Simulation summary

We ran DFT (r2SCAN) on iron tungstate (FeWO₄) (P2/c, no. 13) and found that its shear modulus is 34 GPa and its tensile modulus is 93 GPa. When Rb₄Au₃Br (P4/mmm, no. 123) is calculated with a model fitted to full electron-phonon transport (PBEsol, on bands fitted to HSE06's, with spin-orbit coupling), the peak directionally averaged thermoelectric power factor for holes, predicted by a model fit to full matrix elements is 2.6 μW/(cm K²). We ran DFT (r2SCAN) on CsBa₄SrTa₃Nb₃O₁₈ (Pmm2, no. 25) and found that its net magnetic moment μ is 0.00 μ_B/atom. We ran r2SCANh on Na2BiTi2TaO3F12 (Cc) and found that its optical permittivity ε_opt is 2.72, its min. optical phonon freq. (Γ point) is 31 1/cm and its highest zone-centre vibrational frequency including the LO shift is 957 1/cm. When Mg16Ni21O40 (C2/m) (temperature: 300) is calculated with Boltzmann equation in r2SCAN+U, the average frequency-normalised phonon broadening at 300 K at the r2SCAN+U level is 1.1 % and the wave-like tunneling fraction of the lattice thermal conductivity at 300 K from the Boltzmann transport equation with r2SCAN+U is 9.03 %. We ran r2SCAN+rVV10 on rock-salt manganese sulfide and found that its min. optical phonon freq. (Γ point) is 186 1/cm. When magnesium thiogallate (MgGa₂S₄) (Fd3̄m, no. 227) is calculated with DD-RSH-CAM with spin-orbit coupling, the computed energy band gap is 2.86 eV. When aluminum diboride (AlB₂) (P6/mmm, no. 191) is calculated with DFT (r2SCAN), the volumetric mass density is 3.19 g cm⁻³, the energy above the convex hull of competing phases is 19 meV atom⁻¹, the cohesive energy is 5.36 eV atom⁻¹ and the Fermi-level density of states is 0.12 per eV per atom. When it is measured, the density is 3.19 g/cm³ (298 K). When TaNb₂Sn (P4̄m2, no. 115) is calculated with Eliashberg theory (on r2SCAN's linear response, with PBEsol's spin-orbit correction), the r2SCAN superconducting coherence length in the clean limit, including any spin-orbit correction is 6 nm, the product λ⟨ω²⟩ of EPC constant and mean square phonon frequency in r2SCAN, with any SOC correction is 351 meV² and the r2SCAN logarithmically averaged phonon energy ħω_log, with the spin-orbit coupling correction if any is 11.6 meV. When CrCd₃Al₂₈Sb₃₂ (P4̄3m, no. 215) is calculated with r2SCAN+rVV10, the incompressibility is 55 GPa. When Ba₂OS (Pmmn, no. 59) is calculated with r2SCAN+rVV10, the V/N is 27.7 Å3/atom. We ran DFT (r2SCAN) on Cs₂LiRh₂ZnAs₂Se₂ (P4̄m2, no. 115) and found that its net magnetic moment μ is 0.00 μ_B/atom. When Zr₅Si₃O (P6₃/mcm, no. 193) is calculated with DFT (r2SCAN), the E_form is -1.39 eV atom⁻¹. We ran r2SCAN+U on Cu₃Pt₂O₅ (P4₂/m, no. 84) and found that its E_form is -0.74 eV atom⁻¹. When Be5PdTe6 (P42/mmc) is calculated with DFT (r2SCAN), the E_form is -0.43 eV atom⁻¹. When Ho7FeNi8Sb8 (F-43m) is calculated with DFT (r2SCAN), the V/N is 20.3 Å3/atom.